First-principles data

1. nickel nitride (Ni3N) (P6322), Ne_i: r2SCAN single-atom neon binding energy in the host -5.27 eV, ΔV on adding one Ne atom 18.8 Å³, change in total magnetization of the cell upon insertion of one Ne atom 0.00 μB
2. YTa3N6 (P21/m), interstitial Ne: r2SCAN (remark: with the framework broken) single-atom neon binding energy in the host -4.52 eV
3. Zr4N3 (C2/m), Ne_i: r2SCAN single-atom neon binding energy in the host -5.14 eV, ΔV on adding one Ne atom 12.3 Å³, change in total magnetization of the cell upon insertion of one Ne atom 0.00 μB
4. Mn3Sn2Ge (P6/mmm), interstitial Ne: r2SCAN single-atom neon binding energy in the host -1.41 eV, ΔV on adding one Ne atom 7.0 Å³, change in total magnetization of the cell upon insertion of one Ne atom 0.81 μB
5. Cr5N6 (P63/mcm), Ne_i: r2SCAN single-atom neon binding energy in the host -3.19 eV, ΔV on adding one Ne atom 7.5 Å³, change in total magnetization of the cell upon insertion of one Ne atom 0.00 μB
6. ScNi3As2 (C2/m), Ne_i: r2SCAN single-atom neon binding energy in the host -3.65 eV, ΔV on adding one Ne atom 15.4 Å³, change in total magnetization of the cell upon insertion of one Ne atom 0.00 μB